First-principles data

Q: What does r2SCAN+SOC give for a neutral Ti monovacancy (site 2 of 2) in HfTi4C5 [C2/m, monoclinic] (30-atom cell, chemical potentials of the pure elements) (remark: doubtful: it includes the strain energy of another functional's geometry)?
A: The formation energy is 9.34 eV.

Q: What does r2SCAN+D3(BJ) give for an atomically thin sheet of Mg2NiBr6 [C2/m, monoclinic] (1 layer thick)?
A: The electron affinity (EA) is 4.89 eV.

Q: What does r2SCAN give for Cs3Rb2CuSb2 [R-3m, rhombohedral]?
A: The Voigt–Reuss–Hill shear modulus is 6.91 GPa, the VRH-averaged elastic modulus E is 17.98 GPa, the elastic tensor component C11 is 28.81 GPa, the elastic tensor component C12 is 10.88 GPa, the elastic tensor component C13 is 4.25 GPa and the elastic tensor component C33 is 39.37 GPa.

Task: estimate the optB88-vdW result for a substitutional Cd impurity at the In site in InSiTe3 [P-31m, trigonal] (1 of 6 replaced).
Answer: computed largest energy gap near the Fermi level 0.318 eV and computed HOMO-LUMO gap 0.000 eV

Q: What does PBEsol give for a substitutional Nb impurity at the Si site (site 2 of 2) in y-yttrium pyrosilicate (1 of 8 replaced)?
A: The substitution energy is 2.89 eV.

Q: What does SCAN+rVV10 give for GaAl7P4As4 [Cm, monoclinic] (remark: doubtful: it includes the strain energy of another functional's geometry)?
A: The heat of formation is -0.62 eV per atom.

Task: estimate the r2SCAN result for the (010) surface of Au4Cu2Zn3 [C2/m] (3.8 Å film).
Answer: work function Φ 4.55 eV

Q: What does PBEsol give for a (0001) slab of YZr3 [P63/mmc, hexagonal] (film 5.2 angstroms in thickness)?
A: The density of electronic states g(E) within roughly 0.2 eV on either side of the Fermi level is 1.570 states/eV per atom.

Task: estimate the r2SCAN result for a neutral Hf-on-Zr antisite (site 2 of 3) in HfZr3WC5 [R3m] (30-atom cell) (remark: doubtful: the cells may differ in a second way, such as a distortion that only some of them made, so their differences needn't come from the stated change).
Answer: maximum atomic displacement in the host lattice 0.101 Å

Task: estimate the HSE06 result for Y5NiTe4 [I4/m, tetragonal].
Answer: computed band gap 0.00 eV

Task: estimate the HSE06 result for a neutral H monovacancy in H4CoO2Br2 [C2/m, monoclinic] (27-atom cell, chemical potentials of the pure elements) (remark: doubtful: it includes the strain energy of another functional's geometry).
Answer: formation energy 2.56 eV

Q: What does HSE06 give for a slab cut parallel to the (10-10) plane of Sc3Ga (roughly 11 Å in thickness, outermost Sc sites occupied by Ti)?
A: The density of electronic states g(E) within roughly 0.2 eV on either side of the Fermi level is 0.397 states/eV per atom, the spin polarization near the Fermi level is -22.29 % and the max. atomic spin moment ms is 1.756 μ_B.

Q: What does HSE06 give for a (110) slab of SrHN [I4mm, tetragonal] (film 7.9 angstroms in thickness) (remark: doubtful: the cell's symmetry or starting geometry may have kept it from a lower structure)?
A: The computed band gap is 1.62 eV.

Task: estimate the r2SCAN+rVV10 result for the (10-10) surface of La3Pd2NiSn3 [P-62m] (6.6 Å film).
Answer: surface energy per unit area 1.32 J/m2

Task: estimate the r2SCAN+rVV10 result for a (101) slab of V5MnRu4 [P4/mmm, tetragonal] (film 11.5 angstroms in thickness).
Answer: work function Φ 4.07 eV

Task: estimate the r2SCAN result for a substitutional Sb impurity at the Se site (next to 4 Zn) in CdZn3Se4 [P-4m2, tetragonal] (1 of 16 replaced).
Answer: lattice parameter a 4.067 Å, unit-cell parameter c 11.84 Å, doped-site bond distance d_avg, averaged over the 4 nearest neighbours 2.585 Å and per-atom volume change ΔV/V0 1.347 %

Task: estimate the HSE06 result for MoSiGe [I4mm, tetragonal].
Answer: density of electronic states g(E) within roughly 0.4 eV on either side of the Fermi level 0.074 states/eV per atom

Q: What does r2SCAN+D3(BJ)-ATM give for a neutral Se monovacancy (site 1 of 7) in Zn8SSe7 [P3m1, trigonal] (48-atom cell, chemical potentials of the pure elements)?
A: The formation energy is 4.03 eV.

Task: estimate the r2SCAN-L result for BaSr5O6 [C2/m, monoclinic] (remark: doubtful).
Answer: electron band mass 0.53 m0

Task: estimate the r2SCAN result for a substitutional Rh impurity at the Nb site (12-fold site) in Nb5Te4 [I4/m, tetragonal] (1 of 15 replaced) (remark: doubtful: the cells may differ in a second way, such as a distortion that only some of them made, so their differences needn't come from the stated change).
Answer: density of electronic states g(E) within roughly 0.4 eV on either side of the Fermi level 0.360 states/eV per atom

Task: estimate the r2SCAN result for a sheet of CoSb2O3Br2 [P-1] (2 layers) (remark: not the ground state).
Answer: total magnetic moment per atom 0.38 μ_B/atom

Q: What does LDA give for a (101) slab of Zr5Ru4Ni [P4/mmm, tetragonal] (film 9.5 angstroms in thickness)?
A: The work function Φ is 3.34 eV.

Task: estimate the r2SCAN result for a (001) slab of LiInSi2O6 clinopyroxene (film 5.1 angstroms in thickness).
Answer: electron affinity (EA) 4.40 eV

Q: What does HSE12 give for K8BC7 [P1, triclinic] (dopant pair: middle)?
A: The computed largest energy gap near the Fermi level is 2.119 eV, the computed HOMO-LUMO gap is 2.119 eV, the total magnetization of the cell is 2 μ_B and the max. atomic spin moment ms is 0.169 μ_B.

Task: estimate the vdW-DF result for Ti substituting for In in CaInO2Cl [C2/m] (1 in 6).
Answer: computed largest energy gap near the Fermi level 3.026 eV and computed HOMO-LUMO gap 0.000 eV

Task: estimate the MACE-MPA-0 (machine-learned potential) result for LuNiIn2 [Cmcm, orthorhombic].
Answer: heat of formation -0.40 eV per atom

Task: estimate the r2SCANh result for AcSCl [F-43m, cubic].
Answer: computed largest energy gap near the Fermi level 4.748 eV and computed HOMO-LUMO gap 4.748 eV

Task: estimate the rVV10 result for Ti3S4Te2 [C2/m].
Answer: computed band gap 0.00 eV

Task: estimate the vdW-DF3-opt1 result for a (110) slab of In6Ga2Bi [C2/m, monoclinic] (film 8.5 angstroms in thickness).
Answer: work function Φ 3.94 eV

Task: estimate the SCAN+rVV10 result for Ta2Ti2Mo5 [Fmm2] (remark: doubtful: it includes the strain energy of another functional's geometry).
Answer: mixing enthalpy with respect to Fmmm Ti4Mo5 and Fmmm Ta4Mo5 2.629 meV/atom

Q: What does HSE06 give for a (100) slab of KNa2CrO4 [I-42m, tetragonal] (film 14.4 angstroms in thickness)?
A: The electron affinity (EA) is 3.32 eV.

Q: What does PBEsol give for the (010) surface of Y3Sc2AlN6 [C2/m] (14.7 Å film)?
A: The electron affinity (EA) is 2.70 eV.